DFT results

formula & case & theory & remark & result \\
\hline
amorphous HfO$_{2}$ with 6.7×10¹⁴ OH/cm² & HfCl4 adsorbed on a full inhibitor layer of butyl(dimethylamino)dimethylsilane (bound by SiMe2(nBu)(NMe2) + H* → SiC6H15* + C2H7N; 2.5 per nm²), less one molecule per cell,, in-plane cell area 1.19 nm², pressure of the gas 10 Pa & transition-state theory on rev-vdW-DF2//r2SCAN+rVV10 & not checked against measurements; one patch of a glass that a learned potential made; with estimated vibrations & common logarithm of the fraction of sites occupied by the intact molecule at equilibrium at 250 °C, disregarding reactions -0.5 \\
clean W(110) & WF6 adsorbed on a full inhibitor layer of bis(dimethylamino)dimethylsilane (bound by SiMe2(NMe2)2 → SiC4H12N* + C2H6N*; 1.3 per nm²), in-plane cell area 1.48 nm², pressure of the gas 10 Pa & transition-state theory on r2SCAN+rVV10 & not checked against measurements; the inhibitors move aside, over an unknown barrier; with estimated vibrations & common logarithm of the fraction of sites occupied by the intact molecule at equilibrium at 400 °C, disregarding reactions -4.9 \\
bare Ru(10-10) & HfCl4 adsorbed on a full inhibitor layer of aniline (bound by aniline → C6H6N* + ½ H2; 3.3 per nm²), less one molecule per cell,, 0.92 nm² cell, gas at 10 Pa & transition-state theory on optB88-vdW//r2SCAN+rVV10 & not checked against measurements; its electronic state is in doubt; r2SCAN+rVV10's magnetism here may be an artefact; with estimated vibrations & common logarithm of the fraction of sites occupied by the intact molecule at equilibrium at 250 °C, disregarding reactions 0.0 \\
clean Cu(111) & (tert-butylimido)tris(dimethylamido)tantalum adsorbed on a full inhibitor layer of butanethiol (bound by BuSH → C4H9S* + ½ H2; 6.1 per nm²), in-plane cell area 1.48 nm², pressure of the gas 10 Pa & transition-state theory on optB88-vdW//r2SCAN+rVV10 & not checked against measurements; with estimated vibrations & common logarithm of the fraction of sites occupied by the intact molecule at equilibrium at 250 °C, disregarding reactions -8.9 \\
amorphous SiO$_{2}$ with 4.1×10¹⁴ OH/cm² & tris(cyclopentadienyl)lanthanum adsorbed on a full inhibitor layer of (dimethylamino)trimethylsilane (bound by SiMe3(NMe2) + H* → SiC3H9* + C2H7N; 2.8 per nm²), less one molecule per cell,, in-plane cell area 1.45 nm², pressure of the gas 10 Pa & transition-state theory on optB88-vdW//r2SCAN+rVV10 & not checked against measurements; one patch of a glass that a learned potential made; the slab has a lower form; with estimated vibrations & common logarithm of the fraction of sites occupied by the intact molecule at equilibrium at 250 °C, disregarding reactions -2.2 \\
a-MoO$_{3}$ surface (4.1 OH nm⁻²) representing the native oxide of molybdenum & MoO2Cl2 adsorbed on a full inhibitor layer of acetic acid (bound by AcOH + OH* → C2H3O2* + H2O; 4.1 per nm²), in-plane cell area 1.46 nm², pressure of the gas 10 Pa & transition-state theory on optB88-vdW//r2SCAN+rVV10 & not checked against measurements; a structure isn't fully relaxed; one patch of a glass that a learned potential made; the reference layer relaxed to a lower form; with estimated vibrations & common logarithm of the fraction of sites occupied by the intact molecule at equilibrium at 400 °C, disregarding reactions -8.2 \\
clean TiN(100) & (1,3-cyclohexadiene)(p-cymene)ruthenium adsorbed on a full inhibitor layer of aniline (bound by aniline → C6H6N* + ½ H2; 4.5 per nm²), less one molecule per cell,, in-plane cell area 1.78 nm², pressure of the gas 10 Pa & transition-state theory on r2SCAN+rVV10 & not checked against measurements; its electronic state is in doubt; with estimated vibrations & common logarithm of the fraction of sites occupied by the intact molecule at equilibrium at 250 °C, disregarding reactions -6.8 \\
clean Mo(110) & AlCl3 adsorbed on a full inhibitor layer of aniline (bound by aniline → C6H6N* + ½ H2; 2.6 per nm²), less one molecule per cell,, in-plane cell area 1.54 nm², pressure of the gas 10 Pa & transition-state theory on r2SCAN+rVV10 & not checked against measurements; with estimated vibrations & common logarithm of the fraction of sites occupied by the intact molecule at equilibrium at 250 °C, disregarding reactions 0.0 \\